| Formula | Case | Functional | Remark | Surface work function in the presence of the adsorbate [eV] |
|---|---|---|---|---|
| clean (0001) surface of ruthenium | reacted SiH2(NMe2)2 (split into C4H13N2Si (on Ru) and H (on Ru)), surface concentration Γ = 0.99 nm⁻² | r2SCAN on r2SCAN+rVV10 geometries | other products may be lower | 3.90 |
| clean (111) surface of iridium | reacted SiMe2Cl2 (split into C2H6ClSi (on Ir) and Cl (on Ir)), surface concentration Γ = 0.98 nm⁻² | r2SCAN on r2SCAN+rVV10 geometries | other products may be lower | 4.80 |
| clean NiSi(010) (Pnma setting, b the shortest axis) | reacted AlMe2(OiPr) (split into C4H10AlO (on Ni and Si) and CH3 (on Si)), surface concentration Γ = 0.44 nm⁻² | r2SCAN on r2SCAN+rVV10 geometries | the thin slab distorts; the surface is metastable, as it has a lower form; other products may be lower | 4.28 |
| bare, unpassivated (001) surface of the C54 polymorph of TiSi2 | intact adsorbed CoCp(CO)2, surface concentration Γ = 0.64 nm⁻² | r2SCAN on r2SCAN+rVV10 geometries | the thin slab distorts; the surface is metastable, as it has a lower form; at best metastable, as a reacted form is lower; a bond of the surface opens | 3.67 |
| TiN(111), with a full layer of O in the places of the next N, and H on one O in three | adsorbed product of the step O-H* + Hf(NMe2)4 → O-Hf(NMe2)3* + HNMe2, coverage 1.08 per nm² | r2SCAN on r2SCAN+rVV10 geometries | an idealized termination; the product may have lower forms | 3.35 |
| clean (111) surface of rhodium | reacted ZnMe2 (split into CH3Zn (on Rh) and CH3 (on Rh)), surface concentration Γ = 1.01 nm⁻² | r2SCAN on r2SCAN+rVV10 geometries | other products may be lower | 4.86 |
| clean NiAl(110) | reacted SiMeCl3 (split into CH3Cl2Si (on Ni) and Cl (on Al and Ni)), surface concentration Γ = 1.08 nm⁻² | r2SCAN on r2SCAN+rVV10 geometries | other products may be lower | 4.60 |
| clean (111) surface of copper | reacted ZnMe2 (split into CH3Zn (on Cu) and CH3 (on Cu)), surface concentration Γ = 1.14 nm⁻² | r2SCAN on r2SCAN+rVV10 geometries | other products may be lower | 4.60 |
| bare Mo(110) | reacted AsH3 (split into As (on Mo) and 3 × H (on Mo)), coverage 0.89 per nm² | r2SCAN on r2SCAN+rVV10 geometries | other products may be lower | 4.75 |
| clean (0001) surface of cobalt | reacted Pt(MeCp)Me3 (split into C7H10Pt (on Co) and 2 × CH3 (on Co)), surface concentration Γ = 1.19 nm⁻² | r2SCAN on r2SCAN+rVV10 geometries | other products may be lower | 3.75 |
| Si-terminated bare CoSi2(111) surface (outermost trilayer Si-Co-Si) | intact adsorbed SiMe3(OH), surface concentration Γ = 0.91 nm⁻² | r2SCAN on r2SCAN+rVV10 geometries | - | 3.92 |
| clean RuAl(110) | reacted NO (split into N (on Al and Ru) and O (on Al and Ru)), surface concentration Γ = 1.00 nm⁻² | r2SCAN on r2SCAN+rVV10 geometries | other products may be lower | 4.98 |
| clean (111) surface of platinum | adsorbed product of the step MoO2Cl2 → MoO2Cl* + Cl*, surface concentration Γ = 0.94 nm⁻² | r2SCAN on r2SCAN+rVV10 geometries | the program warned about the relaxation's electronic state; the product may have lower forms | 5.87 |
| clean (110) surface of tungsten | intact adsorbed MeOH, surface concentration Γ = 0.88 nm⁻² | r2SCAN on r2SCAN+rVV10 geometries | - | 4.11 |